Simulation summary

crystal, space group, system, method, result
PdCuSn8, "C222, no. 21", -1.2% [100] uniaxial strain, PBE, atomic volume 25 Å³/atom
trigonal barium disilicide, "P-3m1, no. 164", (0001) plane strained biaxially by -3%, revPBE, "density of electronic states g(E) within roughly 0.2 eV on either side of the Fermi level 0.280 states/eV per atom; mean Fermi velocity ⟨vF⟩ 5.615 10⁵ m/s; E_strain 18.15 meV per atom; average in-plane normal stress (+ tensile, − compressive) -3.958 GPa"